C2 Hf1 Ta3 (P-3m1) by r2SCAN, for the best-conducting or the mean polarisation (remark: above a zero of ε1 at 1.30 eV that is too damped to count) → energy ħω_pl of the lowest plasma resonance (highest-conductivity or mean polarisation) 22.36 eV
Re5 Sn1 Ti6 (Immm) by r2SCAN, for the best-conducting or the mean polarisation (remark: above a zero of ε1 at 0.99 eV that is too damped to count) → energy ħω_pl of the lowest plasma resonance (highest-conductivity or mean polarisation) 15.40 eV
Nb4 Si5 V2 (Ibam) by r2SCAN, for the best-conducting or the mean polarisation (remark: above a zero of ε1 at 1.59 eV that is too damped to count) → energy ħω_pl of the lowest plasma resonance (highest-conductivity or mean polarisation) 21.06 eV
Al4 C5 Ta2 (R-3m) by r2SCAN, for the best-conducting or the mean polarisation → energy ħω_pl of the lowest plasma resonance (highest-conductivity or mean polarisation) 1.53 eV